Cu9NiPt2 (0001) (space group P-3m1), 12.5 Å thin film by hybrid DFT (HSE06) (remark: doubtful: it includes the strain energy of another functional's geometry) => surface energy σ 1.32 J/m²
SrAu2Al2 (space group I4/mmm), (100) surface, 6.5 Å film by r2SCAN+SOC => surface energy σ 1.08 J/m²
PdPtMg4Ge2 (11-20) (space group P-6m2), 4.4 Å thin film by DFT-PBEsol => surface energy σ 1.04 J/m²
RhNbBaAs2 (100) (space group I-4m2), 12.2 Å thin film by DFT (r2SCAN) => surface energy σ 1.20 J/m²
Sn6Cu5Au (11-20) (space group P-31m), 3.6 Å thin film by DFT-PBEsol => surface energy σ 0.77 J/m²
FeCd4OSe4 (100) (space group I-4), 13.6 Å thin film by r2SCAN+rVV10 (remark: doubtful: it includes the strain energy of another functional's geometry) => surface energy σ 0.78 J/m²
Be2Ru (space group P63/mmc), (10-10) surface, 7.5 Å film by DFT (r2SCAN) => surface energy σ 3.07 J/m²
CaPtGa2 (space group Cmcm), (001) surface, 10.4 Å film by PET-OMAD-S (machine-learned potential) => surface energy σ 1.10 J/m²
Ta2HfC2 (010) (space group Immm), 8.6 Å thin film by DFT (LDA) (remark: doubtful: it includes the strain energy of another functional's geometry) => surface energy σ 2.59 J/m²
WCa2O5 (001) (space group C2), 5.4 Å thin film by SevenNet-0 (machine-learned potential) => surface energy σ 0.64 J/m²
WBaO4 (001) (space group P21/m), 14.6 Å thin film by PET-OMAD-S (machine-learned potential) => surface energy σ 0.30 J/m²
SnPdAg2 (11-20) (space group P-6m2), 7.5 Å thin film by PET-OMAD-S (machine-learned potential) => surface energy σ 0.71 J/m²
KPtF6 (space group R-3), (11-20) surface, 7.4 Å film by DFT-PBEsol => surface energy σ 0.08 J/m²
Mo4Ti (0001) (space group R-3m), 18.1 Å thin film by optB86b-vdW (remark: doubtful: it includes the strain energy of another functional's geometry) => surface energy σ 3.16 J/m²
YPd2Si (space group Pnma), (100) surface, 7.3 Å film by hybrid DFT (HSE06) (remark: doubtful: it includes the strain energy of another functional's geometry) => surface energy σ 1.74 J/m²
WYN3 (010) (space group Ama2), 21.7 Å thin film by r2SCAN+SOC (remark: doubtful: it includes the strain energy of another functional's geometry) => surface energy σ 1.09 J/m²